Computed values

[rev-vdW-DF2//r2SCAN+rVV10] α-cristobalite SiO₂(101) surface with 4.9 single silanol groups/nm², reaction In-O-H* + TiCl4 → In-O-TiCl3* + HCl (next cycle's ligand exchange; following O-H* + InMe3 → O-InMe2* + CH4 and then O-InMe2* + H2O → O-InMe(OH)* + CH4 and then O-InMe(OH)* + H2O → O-In(OH)2* + CH4; the grafted In is bonded to one O and one OH of the surface), 1.63 nm² cell (remark: not checked against measurements; other bonds change too; the starting surface has a lower form): ΔE_rxn (separated reactants → separated products) = -0.38 eV, reaction energy ΔEr before product desorption, referenced to the separated reactants = -0.68 eV, energy of desorption of the volatile reaction product = 0.30 eV
[DFT-r2SCAN] Al₂Pt in Fm3̄m, Li diffusion via vacancies, on Al's site, paired with a vacancy of Al (remark: this method missed its lab check): diffusion activation energy at constant vacancy concentration = 0.98 eV
[r2SCAN+rVV10] adsorbate-free Mo(110), band of the C-C stretch of CH bonded to two C and Mo (mixed with the bend of CH bonded to two C and two Mo; the highest in wavenumber of 3 such; 2 modes per cell) at the reacting site after the step aniline → NHPh* + H* (aniline dissociates at a bond to H), 1.1 nm² cell (remark: the product may have lower forms): average length of the stretching bonds = 1.446 angstrom, bond-parallel Cartesian force constant k∥ between the two bonded atoms = 24.4 eV/Å², contribution of the assigned motion to the band = 41 %
[RPBE on r2SCAN geometries] fluorinated monoclinic HfO₂(1̄11) surface with 18.3 F atoms per nm², one impact of a neutral 50 eV Ne atom, incident along the normal, aimed at a point 0.1 Å from the highest Hf atom, on a line that passes 0.54 Å from F 1.8 Å above the top and 0.10 Å from Hf at the top, slab at 0 K (remark: not checked against measurements; one trajectory, not a mean): energy of the relaxed post-impact slab and all outgoing species at rest, relative to the initial slab plus the isolated projectile = 7.33 eV
[DFT-HSE06] near-interface H_i at the GaAs(110)/HfO₂ interface, 5.4 Å into the amorphous HfO2 from interface 1, the upper (110) face of GaAs against HfO2, bonded to 1 O at charge +1, bonded to 2 Hf at charge -1 (remark: one site in one model): net spin magnetic moment in charge state +1 = 0.00 μ_B, nearest-neighbor distance of the H atom, to O, charge state +1 = 0.974 angstrom, q_IAO(H), charge state +1 = 0.37 e
[rev-vdW-DF2] the reaction Al(CH3CH(CH2)CH3)* + H* → Al* + CH3CH(CH3)CH3* on Al-terminated NiAl(100) (remark: this method puts whole depositions too far uphill): ΔE_rxn (species adsorbed separately) = 0.27 eV
[RPBE//rev-vdW-DF2] the reaction AlH(CH3)2* → AlH(CH3)* + CH3* on Al-terminated θ-CuAl2(001) precovered with 2.2 dmap per nm², 1.83 nm² cell, dmap: 1-dimethylamino-2-propoxide (remark: this method puts whole depositions too far uphill; the layer rearranges into a higher form than its reference, and a lower one may exist; the surface itself rearranges): ΔE_rxn (species adsorbed separately) = 0.01 eV
[PBEsol on HSE06 geometries] sapphire (Al₂O₃), complex of Ca at the Al position and C at the O position, charge -1, spin 1, about C1 symmetry, nucleus: Al with 5 O at 1.87 to 2.03 Å and 1 C at 1.91 Å, 1.91 Å from the atom with the most spin (remark: the isotropic part lacks core polarization): isotropic component of the aluminum-27 hyperfine interaction = -29.5 MHz, b(²⁷Al) = (A∥ − A_iso)/2 = 1.04 MHz
[LAK on r2SCAN geometries] amorphous In-Zn mixed oxide with a molar In-to-Zn ratio of 2:1, In atom (bonded to 5 O; 3.85 Å from the defect) at interstitial H (charge +1; as a hydroxyl; nearest metals In at 2.6 Å, In at 2.6 Å, In at 2.6 Å, In at 2.7 Å and Zn at 2.8 Å) (remark: such values missed their lab check, which had only other elements; a learned potential made the glass; includes a lasting rearrangement of the glass): ¹¹⁵In NQCC (C_Q) = 187 MHz
[DFT-r2SCAN] SiC in P63mc, In on Si's site at the C core of the Frank partial of vacancy type, 4H polytype, Burgers vector 1/4[0001], line along ⟨11-20⟩, fault plane (0001), lowest core structure found, one defect per 12.3 Å of line (remark: this method missed its lab check in Si): defect–dislocation binding energy for q = -1, positive for attraction = 1.78 eV, defect–dislocation binding energy for q = +1, positive for attraction = 3.73 eV, defect–dislocation binding energy for q = 0, positive for attraction = 2.81 eV
[optB88-vdW//rev-vdW-DF2] Si₃H₈* → SiH₃SiH₂SiH₂* + H* on the Si-terminated CoSi₂(111) surface with 1.3 iPr-amd/nm² preadsorbed, 1.49 nm² cell, iPr-amd: N,N'-diisopropylacetamidinate (remark: the same calculation in rev-vdW-DF2 missed its lab check on clean surfaces' barriers): energy barrier for the surface reaction from the adsorbed initial state = 0.69 eV, activation energy of the reverse reaction from the separately adsorbed products = 1.43 eV, saddle-point energy with respect to the gaseous reactant = 0.13 eV
[DFT-r2SCAN] β-Ga₂O₃, complex of Li at the Ga position and C at the O position, charge +2, at a 6-fold site of Ga, 3-fold site of O and a 4-fold site of O, C1 symmetry, local vibrational mode: the 2nd highest of 3, mainly a stretch of O-C (remark: its lab check passed, but had no case like this; the structure may be metastable in r2SCAN): harmonic vibrational wavenumber = 1282 cm⁻¹, vibrational frequency in the harmonic approximation with the defect's C labelled as ¹³C rather than ¹²C = 1252 cm⁻¹, harmonic LVM frequency with one ¹⁶O located 1.30 Å from the defect C replaced by ¹⁸O = 1260 cm⁻¹
[r2SCAN on HSE06 geometries] HfSiO4 in I41/amd, Si on Hf's site next to Y on Hf's site, charge 0, spin 1/2, about Cs symmetry, nucleus: Si with 4 O at 1.59 to 1.70 Å, 1.7 Å from the atom with the most spin (remark: a lower, rearranged state exists): spin-up minus spin-down electron count in the atom's Voronoi cell = -0.011 electrons
[HSE06 on r2SCAN+rVV10 geometries] antipolar o-ZrO₂ (Pbca) with 6.25% La cation substitution compensated by 1.56% vacancies on the O sublattice, clamped to the polar phase's (001) plane at -2% biaxial strain, in its own lowest orientation, one quasi-random Zr30La2O63 cell (remark: not checked against measurements): film energy relative to the polar orthorhombic phase (Pca2_1) film = -26.2 meV per formula unit
[PBEsol + non-self-consistent spin-orbit coupling on rescaled r2SCAN geometries] Re in P6₃/mmc, free-standing 1.9 nm thick (10-11) film, 18 atomic layers, both faces Re-terminated and cut 0.35 Å above the next layer: N(EF) = 0.821 states/(eV atom)
[PBEsol + non-self-consistent spin-orbit coupling on rescaled r2SCAN geometries] Pt2Al3 in P-3m1, free-standing 0.85 nm thick (01-12) film, 12 atomic layers, 300 K, current along [2-1-10] (remark: not checked against measurements): Sharvin conductance per unit width = 5.53 G₀/nm, area-specific ballistic conductance G_bal/A = 0.507 ×10¹⁵ S/m², area-normalized ballistic conductance relative to bulk = 1.06, conductivity normalised by its bulk value at the same constant τ = 0.665
[rev-vdW-DF2//r2SCAN+rVV10] (101̄0) face of AlN with no preadsorbed species, etch step CH2F2(g) → CH2 (on 1 N) + 2 F (each on 1 Al), with the surface's Al-N formed, and Al-N parted (CH2F2 breaking its C-F bond), 0.93 nm² cell (remark: not checked against measurements; crowded by its periodic images): intrinsic activation barrier (referenced to the adsorbed reactants) = 0.75 eV, relative TS energy (separated reactants = 0) = -0.08 eV, Ea,rev = 5.26 eV
[rev-vdW-DF2] BH₃ on F-precovered Ir(211) (12.8 F/nm²), 1.09 nm² cell (remark: the layer rearranges into a higher form than its reference, and a lower one may exist): smallest bond length between B of the adsorbate and Ir of the surface = 2.11 angstrom, smallest bond length between H of the adsorbate and Ir of the surface = 1.88 angstrom, d_B–H of the adsorbed species = 1.30 angstrom
[r2SCAN on r2SCAN+rVV10 geometries] Si₀.₅Ge₀.₅(100) surface with OH bound to the Si atom and H to the Ge atom of each dimer, on alternating sides of the row, C atom (in C2H4; bonded to 2 H and C, and to Si of the surface) of reacted C2H4 (inserted into a surface Ge-Si bond), coverage 0.82 per nm² (remark: one random arrangement of the alloy; other products may be lower): Bader charge on C in the ground state = -0.68 e, Bader atomic charge q(C) in the core-hole final state, hole charge counted = -1.36 e, ΔN_Bader of the adsorbate (core-hole state minus ground state, overestimates charge transfer) = 0.42
[DFT-r2SCAN] amorphous In-Ga-Zn oxide (In:Ga:Zn = 2:1:3), O atom (neighbours Zn at 1.90 Å (which has 4 O), Zn at 1.95 Å (4 O), Zn at 1.96 Å (4 O), In at 2.16 Å (6 O); 2.7 Å from the defect) at an O vacancy holding one H (charge -1; as H on metal; the missing O was bonded to 2 In, 1 Ga and 1 Zn; nearest metals In at 1.8 Å, In at 2.2 Å, Ga at 2.4 Å, Zn at 2.8 Å and Zn at 3.4 Å) (remark: such values missed their lab check; a learned potential made the glass; it may ionize in a larger cell; metals trap two of the electrons, and in HSE06 such forms are almost never as stable as charge +1; includes a lasting rearrangement of the glass): C_Q(¹⁷O) = 1.45 MHz, asymmetry ηQ of the quadrupole coupling tensor = 0.48
[PBEsol ΔSCF on r2SCAN geometries] monoclinic ZrO₂ in P2₁/c, complex of an O vacancy and Ga at the Zr position, charge -3, on the O site with 3 Zr at 2.05 to 2.16 Å, atom: O with 1 Ga at 1.89 Å and 2 Zr at 2.07 to 2.16 Å, 1.9 Å from the defect (remark: such values missed their lab check): O 1s core-level shift relative to the same site in the perfect crystal = -0.46 eV, ΔEB(O 1s) relative to the perfect-crystal O site average = -0.68 eV
[PBEsol ΔSCF on HSE06+D3(BJ) geometries] single-layer MoS₂ with an amorphous HfO₂ overlayer, Mo atom (bonded to 5 S at 2.35 to 2.40 Å; 2.4 Å from the defect's centre; 3.0 Å into the monolayer MoS2 from the other interface) at an S vacancy (charge -1; spin moment 1 μB; 1.5 Å into the monolayer MoS2 from the interface) in a stack (remark: atoms' shifts narrowly missed their lab check; one small model of the interface): initial-state contribution to the Mo 3d core-level shift relative to the same atom without the defect = -0.74 eV, final-state term of ΔEB(Mo 3d) relative to the same atom in the defect-free model = -0.08 eV
[DFT-r2SCAN] amorphous Ga-Zn mixed oxide with a molar Ga-to-Zn ratio of 5:1, O atom (bonded to 3 Ga and 1 Zn; 3.92 Å from the defect) at interstitial H (charge -1; as H on metal; nearest metals Ga at 1.6 Å, Zn at 1.9 Å, Ga at 3.0 Å, Ga at 3.2 Å and Ga at 3.2 Å) (remark: such values missed their lab check; a learned potential made the glass; usually not the lowest form at this charge; the sign means little, as η is near 1): C_Q(¹⁷O) = -1.83 MHz, asymmetry ηQ of the quadrupole coupling tensor = 1
[RPBE//rev-vdW-DF2] Si₃H₈* → SiH₃SiHSiH₃* + H* step on a CoSi(100) slab with Co/Si termination and 2.6 acac per nm² already adsorbed, 1.56 nm² cell, acac: acetylacetonate (remark: the clean surface's cell may differ in width; the clean surface's value is doubtful): change in transition-state energy from the clean surface, with both energies relative to the gas = 1.76 eV